Computed values

With DFT (PBE), we obtain for the (11-20) YBe2N2Br surface (P-6m2) (t_film = 6.3 Å) (remark: doubtful: the cells may differ in a second way, such as a distortion that only some of them made, so their differences needn't come from the stated change) a mean distance to the nearest neighbour of 1.824 Å, a distance between the film's outermost nuclei of 7.275 Å and a shortest distance between two atoms of 1.595 Å.
Calculations on pyrite-type AuSb2 with DFT (PBE) yield a lattice constant a of 6.781 Å, a density of 9.383 g/cm³, a mean distance to the nearest neighbour of 2.813 Å and a shortest distance between two atoms of 2.813 Å. Measurements on it find a = 6.647 Å (pyrite type) and a density of 9.98 g/cm³ (aurostibite, synthetic).
With DFT (PBEsol), we obtain for the (110) B1 MgO surface (t_film = 4.5 Å) an ionization potential of 4.5 eV. Experimentally, MgO (Fm-3m) has an ionisation energy of 6.7 eV (MIES).
Calculations on the (100) surface of Sr2Pb3 (P4/mbm) (12.6 Å film) with DFT (PBE) yield a surface energy of 0.5 J/m².
With WC, we obtain for Ni_Co in SnCoNb (I-4m2) (biaxial ε_∥ = -1.5% on (001), doping level 1/8) (remark: doubtful: it includes the strain energy of another functional's geometry) a substitution energy of 0.6 eV.
With DFT (PBE), we obtain for a 2D form of SnMgI6 an ionization potential of 6.4 eV.
Calculations on TiY3O6 (R3) with DFT (PBE) yield a net moment of 0.1 μB per atom.
With DFT-LDA, we obtain for Li5Cl3Br2 (R-3m) a bulk modulus of 38 GPa.